Simulation summary

We ran HSE06 on CsZrAsS (R3m, #160) and found that its volume per atom is 27 Å³ per atom.
We ran PBE0 on K2LiInF6 (R3, #146) and found that its volume per atom is 16 Å³ per atom.
When U2Si (I4/mcm) is calculated with r²SCAN, the volume per atom is 21 Å³ per atom.
When TaPtSi (P21/m, #11) is calculated with PBE, the volume per atom is 15 Å³ per atom.
We ran r²SCAN on Tc2FeSi (Fm-3m, #225) and found that its volume per atom is 13 Å³ per atom.
When Hf3Co4CuB2 (P4/mbm, #127) is calculated with r²SCAN, the volume per atom is 12 Å³ per atom.
We ran r²SCAN on Ba5IrGa5 (P-6m2, #187) and found that its volume per atom is 29 Å³ per atom.
When Rb2Mn3SnAs4 (Cm, #8) is calculated with r²SCAN+rVV10, the volume per atom is 26 Å³ per atom.